First-principles data

Formula	Case	Functional	Remark	Result
In-Zn-O in the amorphous phase (In:Zn at. ratio 5:1)	O atom (bonded to 3 In; 2.74 Å from the defect) at interstitial H (charge -1; as H on metal; nearest metals In at 1.8 Å, In at 2.1 Å, In at 2.8 Å, In at 3.1 Å and In at 3.2 Å)	DFT-r2SCAN	such values missed their lab check; a learned potential made the glass; usually not the lowest form at this charge	¹⁷O quadrupolar coupling constant C_Q 5.88 MHz; η_Q 0.63
amorphous Ga-Zn oxide (Ga:Zn = 5:1)	O atom (bonded to 2 Ga and 1 Zn; 3.29 Å from the defect) at interstitial H (charge +1; as a hydroxyl; nearest metals Ga at 2.4 Å, Ga at 2.4 Å, Ga at 2.6 Å, Zn at 2.7 Å and Zn at 3.1 Å)	DFT-r2SCAN	such values missed their lab check; a learned potential made the glass	¹⁷O quadrupolar coupling constant C_Q 4.37 MHz; η_Q 0.19
amorphous oxide with a metal composition of In:Ga:Zn = 2:3:1	O atom (bonded to 2 In and 2 Ga at 1.93 to 2.39 Å), quenched sample no. 3, free of defects	r²SCAN with semicore states	such values missed their lab check; a learned potential made the glass	¹⁷O quadrupolar coupling constant C_Q 2.18 MHz
In-Ga-O in the amorphous phase (In:Ga at. ratio 1:1)	O atom (bonded to 2 In and 1 Ga; 2.77 Å from the defect) at an O vacancy holding one H (charge +1; as H on metal; the missing O was bonded to 1 In and 2 Ga; nearest metals Ga at 1.6 Å, In at 2.1 Å, Ga at 2.1 Å, In at 3.5 Å and Ga at 3.7 Å)	DFT-r2SCAN	such values missed their lab check; a learned potential made the glass	¹⁷O quadrupolar coupling constant C_Q 5.64 MHz; η_Q 0.20
amorphous Ga2O3	O atom (bonded to 3 Ga; 3.23 Å from the defect) (the lower in coupling of 2 such) at interstitial H (charge -1; as a hydroxyl; nearest metals Ga at 2.4 Å, Ga at 2.6 Å, Ga at 2.6 Å, Ga at 2.7 Å and Ga at 2.8 Å)	HSE06 on r²SCAN geometries	such values missed their lab check; a learned potential made the glass; metals trap two of the electrons; includes a lasting rearrangement of the glass	¹⁷O quadrupolar coupling constant C_Q 6.17 MHz
In-Ga-O in the amorphous phase (In:Ga at. ratio 1:5)	O atom (bonded to 1 In and 2 Ga; 2.85 Å from the defect) at an O vacancy holding one H (charge -1; as H on metal; the missing O was bonded to 1 In and 2 Ga; nearest metals Ga at 1.4 Å, Ga at 1.6 Å, In at 2.4 Å, Ga at 2.9 Å and Ga at 3.4 Å)	DFT-r2SCAN	such values missed their lab check; a learned potential made the glass; metals trap two of the electrons, and in HSE06 such forms are almost never as stable as charge +1	¹⁷O quadrupolar coupling constant C_Q 5.88 MHz; η_Q 0.78
In-Zn-O in the amorphous phase (In:Zn at. ratio 1:5)	O atom (bonded to 1 In and 3 Zn; 2.70 Å from the defect) at an O vacancy (charge 0; the missing O was bonded to 1 In and 3 Zn; nearest metals In at 2.1 Å, Zn at 2.2 Å, Zn at 2.5 Å, Zn at 2.7 Å and Zn at 3.1 Å)	HSE06 on r²SCAN geometries	such values missed their lab check; a learned potential made the glass; it may ionize in a larger cell	¹⁷O quadrupolar coupling constant C_Q -1.96 MHz
amorphous oxide with a metal composition of In:Ga:Zn = 3:2:1	O atom (bonded to 2 In and 1 Ga; 2.87 Å from the defect) at an O vacancy holding one H (charge -1; as H on metal; the missing O was bonded to 1 In and 2 Ga; nearest metals Ga at 1.8 Å, In at 2.4 Å, Ga at 2.8 Å, In at 3.4 Å and Ga at 3.5 Å)	LAK on r²SCAN geometries	such values missed their lab check; a learned potential made the glass; it may ionize in a larger cell; metals trap two of the electrons, and in HSE06 such forms are almost never as stable as charge +1	¹⁷O quadrupolar coupling constant C_Q 5.26 MHz